First-principles data

When C3Si2Ti in No. 186 is calculated with PBE, the formation energy per atom is -0.2 eV per atom.